Simulation summary

crystal, case, theory, remark, result
Ir diffusion along the coincidence interface of Rh(111) with Ti-terminated TiN(111), "matched at 16:13 surface cells, rotated by 13.9°, TiN strained by -0.4% and -0.4%", RPBE, the same calculation in r2SCAN missed its lab check; an idealized interface, "relative energy of substitutional Ir, referenced to the most stable Ir state there 0.00 eV"
Ir diffusion in bulk fcc Rh, -, r²SCAN, this method missed its lab check, "relative energy of substitutional Ir, referenced to the most stable Ir state there 0.00 eV; relative stability of the Ir_Rh–V_Rh pair (energy above the most stable Ir state there) 1.78 eV"